With DD-PBE0 on HSE06 geometries, we obtain for a nearest-neighbor H_i–La_Zr pair in ordered Hf0.5Zr0.5O2 (No. 7) (polar orthorhombic phase, Hf and Zr in alternate (001) planes, charge -1, spin 1/2, about C1 symmetry, nucleus: O with 2 Hf at 2.13 to 2.19 Å and 2 Zr at 2.14 to 2.18 Å, 2.18 Å from the atom with the most spin) (remark: this charge is never the stable one) an isotropic hyperfine interaction with the oxygen-17 nucleus of -2.16 MHz, an A_dip(¹⁷O) (A∥ = A_iso + 2A_dip) of -6.42 MHz, a ¹⁷O quadrupolar coupling constant CQ of -0.92 MHz and a Voronoi spin population of the atom of 0.078 electrons.